Computed values

| compound | case | theory | remark | log10 uptake rate on Ru(0001) minus log10 uptake rate on SiOCH at 250 °C |
|---|---|---|---|---|
| bare Ru(0001) versus methylated amorphous SiO2 (a model of SiOCH), with 2.8 Si-CH3 and 1.4 OH per nm² | initial uptake of bis(ethylcyclopentadienyl)ruthenium after the inhibitor butylphosphonic acid (100 Pa; a layer with a one-molecule gap in each cell wherever it stays, which leaves SiOCH with none), precursor at 10 Pa | transition-state theory on rev-vdW-DF2//r²SCAN+rVV10 (no better than guessing on published processes) | this method missed its lab check on sticking probabilities; first steps on ideal surfaces, not a film's selectivity; one patch of a glass that a learned potential made; the slab may have a lower form; this approach missed its lab check on selectivity; uptake on Ru(0001) is rough; uptake on SiOCH may be too high | -1.3 |